Calculated properties

## gaseous Zr(iBu)(NMe2)3
PBE0-D3(BJ) results
magnitude of the dipole moment: 1.65 D
HOMO eigenvalue: -5.89 eV
calculated H-L gap: 5.57 eV
zero-point vibrational energy (ZPVE): 954.7 kJ/mol
molar entropy under standard conditions of pressure, 298 K: 646 J/(mol K)
harmonic vibrational frequency of the most intense IR band: 2967 cm⁻¹

## interstitial Cl in amorphous InGaZnO4 (cooled at 270 K/ps), at a site where it rests at charge -1 as a chloride ion, with Cl bonded to In at 2.48 Å, In at 2.90 Å, Fermi level at the conduction band minimum, against ½Cl2
HSE06 (relaxed in HSE06) results
remark: a learned potential made the glass; not checked against measurements; one site in one model
formation energy at charge -1: -1.69 eV

## (2×1)-reconstructed Si(100) carrying one Cl on every dimer atom, etch step (*Si)2SiCl2 + HCl(g) → (*Si)SiCl3 + *SiH (HCl breaking the Si-Si back bond; once the site has reacted with 1 HCl), 1.18 nm² cell
HSE06-D3(BJ)//r²SCAN+rVV10 results
remark: r2SCAN+rVV10 missed its lab check on barriers; includes the strain of a crowded layer
activation energy Ea, referenced to the adsorbed state: 1.87 eV
transition-state energy relative to the separated reactants: 1.68 eV
activation energy of the reverse reaction: 2.15 eV
max_(i<j) (Ej − Ei) along the reaction path: 1.87 eV

## dipolar dissociation (DD) channel e⁻ + In(OAc)₃ → [OAc]⁻ + [In(OAc)₂]⁺ + e⁻ (gas phase)
PBE0-D3(BJ)//ωB97X-D3(BJ) results
remark: not checked against measurements
Eth (thermochemical, 0 K): 7.77 eV

## the gas-phase ligand exchange RhCl(CO)2 + SiH2Cl2 → RhH(CO)2 + SiHCl3
r²SCAN-D4//ωB97X-D3(BJ) results
remark: not checked against measurements
enthalpy change of the reaction at 298 K: -0.3 kJ/mol

## α-quartz SiO₂ (space group P3₂21), hydrogen–magnesium complex (Hᵢ–Mg_Si), net spin 0 μB at charge +1 and 1 μB at charge 0, in a metastable form at charge +1
r²SCAN + one-dimensional multiphonon theory with HSE06 coupling results
remark: it has rearranged away from the named sites; one vibration describes it poorly; from an extrapolated curve; other routes probably dominate; such values missed their lab check badly, and real capture can be far faster
direct nonradiative multiphonon electron capture cross section at T = 300 K, initial charge state +1: 3.7e-16 cm²

## atomic F adsorbed on bare Cu(111), coverage 1.14 per nm²
RPA@PBEsol//r²SCAN+rVV10 results
remark: not checked against measurements
E_slab+ads − E_slab − E_ads,free: -3.40 eV

## organosilicate glass (SiCOH) with CH2 as a quarter of its bridges (modelled as Si32C16O48H32), reaction Si-C + H2O → Si-OH + H-C of one molecule with one Si-C bond, lowest found in a search over such bonds
r²SCAN+rVV10 results
remark: this method missed its lab check on reaction energies; the glass is a bond-switching model
ΔE_rxn (vs. free molecule + empty glass, negative = favourable): -1.22 eV

## SiH2 adsorbed on Co(0001)
r²SCAN+rVV10//rev-vdW-DF2 results
remark: the same calculation in rev-vdW-DF2 missed its lab check
formation energy with SiH₄(g) and H₂(g) as reference states: -1.19 eV

## aqueous conversion of [Bi(OH)2(H2O)4]⁺ (roughly octahedral, singlet) to [Bi(OH)2(H2O)2]⁺ (seesaw, singlet), balanced by liquid water
LC-ωPBE-D3(BJ)/SMD//B3LYP-D4 with no outer waters results
remark: not checked against measurements
ΔG°(25 °C): -20.0 kJ/mol

## amorphous TiO2 with 4.1 OH per nm², inhibitor layer of trimethoxy(propyl)silane (bound by Si(nPr)(OMe)3 + H* → SiC5H13O2* + CH4O), 1.46 nm² cell
rev-vdW-DF2//r²SCAN+rVV10 results
remark: r2SCAN+rVV10 missed its lab check on layers' densities and losses; one patch of a glass that a learned potential made; sensitive to the site
reaction energy per added molecule from 0 to 0.7 per nm²: -1.06 eV
reaction energy per added molecule from 0.7 to 1.4 per nm²: -0.78 eV
reaction energy per added molecule from 1.4 to 2 per nm²: -0.53 eV
reaction energy per added molecule from 2 to 2.7 per nm²: -0.19 eV

## monoclinic HfO₂ (space group P2₁/c), arsenic interstitial, with the pure elements as reservoirs
r²SCAN with HSE06 band edges results
remark: a lower state may be missing; an unsure finite-size correction; not checked against measurements
formation energy with the Fermi level at midgap: 5.07 eV
energetically most favorable charge state, Fermi level halfway between VBM and CBM: 3 e

## gas-phase dissociative ionization e⁻ + InH2(tBu) → InH2 + tBu⁺ + 2 e⁻
PBE0-D3(BJ)//ωB97X-D3(BJ) results
remark: not checked against measurements
Eth (thermochemical, 0 K): 8.78 eV

## gas-phase reaction SbH2Cl → SbH2 + Cl
a collision-limit estimate on CCSD(T)//PBE0-D3(BJ) results
remark: not checked against measurements
log10(k∞,max/s⁻¹) at 200 °C: -17.7
log10(k∞,max/s⁻¹) at 300 °C: -11.8
log10(k∞,max/s⁻¹) at 400 °C: -7.7

## 4H-SiC (space group P6₃mc), substitutional beryllium impurity at the silicon site, in its lowest form at each charge
HSE06 results
remark: the spin is unsure; not checked against measurements
CTL (0/-1) referenced to the valence band edge, cell volume changed hydrostatically by -1.5%: 0.437 eV
CTL (0/-1) referenced to the valence band edge, cell volume changed hydrostatically by +1.5%: 0.421 eV
Fermi level above EV at which the stable charge state changes between 0 and -1, with -2% biaxial strain in the (001) plane: 0.473 eV
Fermi level above EV at which the stable charge state changes between 0 and -1, with +2% biaxial strain in the (001) plane: 0.299 eV
defect level E(0/-1) − Ev in the most stable orientation, uniaxially stressed along [100] to -1% strain: 0.381 eV
defect level E(0/-1) − Ev in the most stable orientation, uniaxially stressed along [100] to +1% strain: 0.376 eV

## gaseous SnH2(py)⁺, doublet, cation of: dihydrido(pyridine)tin
ωB97X-D3(BJ) results
Sn–H distance (center to ligand): 1.707 Å
d(Sn–N): 2.177 Å
angle H-Sn-H: 118 °
angle H-Sn-N: 99 °

## the reaction CH2C* → CH2* + C* on Si-terminated tetragonal MoSi2(112)
rev-vdW-DF2 results
remark: not checked against measurements; the surface itself rearranges
reaction energy at infinite separation of the adsorbed species: 0.84 eV

## reaction Mo(Cp)* + O* → Mo* + cyclo[CH(O)CHCHCHCH]* on Mo(110)
RPBE//rev-vdW-DF2 results
remark: this method puts whole depositions too far uphill
reaction energy at infinite separation of the adsorbed species: 1.53 eV

## (0001)-oriented AlN with NH₂ (θ = 0.75) and NH₃ (θ = 0.25) on separate top Al atoms, after F-for-NH₂ substitution at an areal density of 1.0 × 10¹⁴ cm⁻², reaction NH2(surface) + HF(g) → F(surface) + NH3(g), 1.00 nm² cell
r²SCAN+rVV10 results
remark: not checked against measurements; the polar slab has an unscreened field
mean reaction energy between zero coverage and this coverage: -1.72 eV

## layered hexagonal (held flat) AlN with Gd on 33.3% of the cation sites, clamped to the wurtzite phase's (0001) plane at 0% biaxial strain, one quasi-random Al32Gd16N48 cell
r²SCAN+rVV10 results
cell volume per cation: 24.76 Å3
ratio of the c to the a lattice parameter: 1.521
mean biaxial stress (tension positive): -16.1 GPa

## amorphous indium gallium oxide with an atomic In:Ga ratio of 3:1, O atom (bonded to 1 In and 2 Ga; 3.15 Å from the defect) at an O vacancy holding one H (charge -1; as H on metal; the missing O was bonded to 3 In and 1 Ga; nearest metals In at 2.0 Å, Ga at 2.1 Å, In at 2.5 Å, In at 3.3 Å and In at 3.6 Å)
r2SCAN results
remark: such values missed their lab check; a learned potential made the glass; it may ionize in a larger cell; metals trap two of the electrons, and in HSE06 such forms are almost never as stable as charge +1; includes a lasting rearrangement of the glass
C_Q(¹⁷O): 6.55 MHz
ηQ: 0.23

## amorphous Ga-Zn oxide (Ga:Zn = 1:5), O atom (bonded to 2 Ga and 2 Zn at 1.84 to 2.13 Å), defect-free, quenched sample 1
LAK on r²SCAN geometries results
remark: such values missed their lab check; a learned potential made the glass
C_Q(¹⁷O): 0.68 MHz

## amorphous W₄N with one W atom replaced by Si, mean over sites
r2SCAN results
remark: a learned potential made the glass
Bader charge of Si: -0.41 e
VB(Si): 14.8 Å3
magnetic moment of Si: 0.0 μB
NN distance around Si: 2.49 Å

## amorphous 1:3:2 indium-gallium-zinc oxide, Zn atom (bonded to 4 O; 3.93 Å from the defect) at interstitial H (charge -1; as H on metal; nearest metals Zn at 1.7 Å, Zn at 1.7 Å, Ga at 2.8 Å, Ga at 3.0 Å and Ga at 3.4 Å)
r2SCAN results
remark: not checked against measurements; a learned potential made the glass; usually not the lowest form at this charge; without the cell's charged background, about 0.2 eV higher per unit of positive charge; with the core hole its sign may differ
initial-state contribution to the Zn 1s binding energy shift from the average over Zn atoms in the defect-free film: -0.11 eV
Zn 1s binding energy shift in the initial-state approximation, relative to the same atom without the defect: 0.01 eV

## sigma-AlTa₂
RPBE//rev-vdW-DF2 results
remark: not checked against measurements
Gibbs free energy of formation at 200 °C (harmonic approximation): -0.227 eV per atom
Gibbs free energy of formation at 300 °C (harmonic approximation): -0.222 eV per atom
Gibbs free energy of formation at 400 °C (harmonic approximation): -0.217 eV per atom

## HfF₄ (100) surface, reaction Hf(OCH3)* + 3 F* → Hf vacancy + HfF3(OCH3)(g) at a top Hf atom (originally bonded to 6 F), 1.52 nm² cell
ωB97M-V//r²SCAN+rVV10 results
remark: not checked against measurements
energy cost of releasing the etch product from the surface into the gas phase: 4.08 eV

## Y3Tl5 (space group Cmcm), r2SCAN structure, axes b < a < c
r²SCAN + Boltzmann transport with a constant mean free path results
remark: not checked against measurements
transverse orbital magnetoresistance ratio averaged over three axes for field times mean free path of 100 T nm: 4.8 %
transverse orbital magnetoresistance ratio averaged over three axes for field times mean free path of 1000 T nm: 80 %
ordinary (orbital) longitudinal magnetoresistance averaged over three axes at a field–mean-free-path product of 100 T nm: 2.0 %
ordinary (orbital) longitudinal magnetoresistance averaged over three axes at a field–mean-free-path product of 1000 T nm: 24 %

## gaseous GeBr3, name: tribromogermyl radical
binary-encounter-Bethe (BEB) theory on Hartree-Fock orbitals with an ωB97M-V threshold results
remark: not checked against measurements
peak electron-impact total ionization cross section (TICS): 14.6 Å²
position of the maximum in the electron ionisation cross-section: 62 eV

## bare Ru(0001) slab, F atom (bonded to W, and to Ru of the surface; F-W 1.99 Å, F-surface Ru 2.25 Å; one of 3 alike) of intact adsorbed WF6, coverage 0.99 per nm²
r²SCAN on r²SCAN+rVV10 geometries results
Bader atomic charge q(F) in the electronic ground state: -0.66 e
Bader charge on core-ionised F, counting the hole's positive charge: -0.03 e
screening electrons gained by the adsorbate with the core hole (Bader count, which overstates charge transfer): 0.59
CLS_max − CLS_min for F 1s over like atoms (initial state): 0.57 eV

## elementary step CCH₂CH₂CCCH₂CHC* → CCH₂CH₂C* + CCH₂CHC* on Ir(211) at an O precoverage of 3.7 nm⁻², 1.09 nm² cell
rev-vdW-DF2 results
TS bond distance of the cleaving C–C bond: 1.86 Å
imaginary frequency of the transition state (magnitude, rigid slab): 293 cm⁻¹
net Bader charge of the adsorbate at the transition state: -0.75 e
ZPE difference between transition state and initial state: -0.05 eV

## O at the coincidence boundary between Mo (001) and TiN (001), one solute atom per 0.79 nm², matched at 8:9 surface cells, rotated by 45°, TiN strained by -0.7% and -0.7%
RPBE results
remark: not checked against measurements; an idealized interface, with no sites tried inside the TiN
segregation energy at the most stable site, relative to an interstitial site in bulk Mo (negative = favorable segregation): -2.47 eV

## CuAu-I ordered InGaAs2 (space group P-4m2), Sn on In's site, In and Ga in alternate (001) planes (the real alloy is mostly random), charge +1
r2SCAN results
average Bader charge of 4 As atoms 2.6 Å from the defect center: -0.67 e
average Bader charge of 4 In atoms 4.2 Å from the defect center: 0.71 e
average Bader charge of 7 Ga atoms 4.2 Å from the defect center: 0.68 e